First-principles data

Task: estimate the ωB97M-V/SMD//B3LYP-D4 result for the first transition state in the aqueous cleavage of the Ge-F bond of Ge(OH)3-F by H2O2 (keeping its O-O bond) (3 further explicit waters, etchant at 1 mol/L, associative path; at this point: Ge-O forms).
Answer: bond order (Wiberg) of the Ge–F linkage to the departing fragment 0.61, net atomic charge of the germanium centre from intrinsic atomic orbitals 1.84 e, leaving-fluorine IAO charge -0.58 e and Ge-O Wiberg bond order (forming bond) 0.07

Task: estimate the ωB97M-V/SMD//B3LYP-D4 result for aqueous [GeF4-F]⁻ (before any attack on the bond shown by the dash).
Answer: bond order (Wiberg) of the Ge–F linkage to the departing fragment 0.61, net atomic charge of the germanium centre from intrinsic atomic orbitals 1.98 e, leaving-fluorine IAO charge -0.58 e, HOMO energy -12.819 eV and E<sub>LUMO</sub> (possibly a diffuse state) 0.613 eV

Task: estimate the ωB97M-V/SMD//B3LYP-D4 result for the second intermediate in the aqueous cleavage of the Ge-F bond of [GeF4-F]⁻ by water (3 further explicit waters, in pure water, associative path; at this point: adduct).
Answer: bond order (Wiberg) of the Ge–F linkage to the departing fragment 0.47, net atomic charge of the germanium centre from intrinsic atomic orbitals 1.86 e, leaving-fluorine IAO charge -0.61 e and Ge-O Wiberg bond order (new bond) 0.56

Task: estimate the ωB97M-V/SMD//B3LYP-D4 result for the first transition state in the aqueous cleavage of the Ge-F bond of Ge(OH)3-F by water (3 further explicit waters, in pure water, associative path; at this point: Ge-O forms).
Answer: bond order (Wiberg) of the Ge–F linkage to the departing fragment 0.60, net atomic charge of the germanium centre from intrinsic atomic orbitals 1.82 e, leaving-fluorine IAO charge -0.59 e and Ge-O Wiberg bond order (forming bond) 0.08

Task: estimate the ωB97M-V/SMD//B3LYP-D4 result for the second transition state in the aqueous cleavage of the Ge-F bond of [GeF4-F]⁻ by OH⁻ (3 further explicit waters, etchant at 1 mol/L, associative path; at this point: Ge-F breaks) (remark: continuum solvation is poor at so high a charge).
Answer: bond order (Wiberg) of the Ge–F linkage to the departing fragment 0.07, net atomic charge of the germanium centre from intrinsic atomic orbitals 1.87 e and leaving-fluorine IAO charge -0.67 e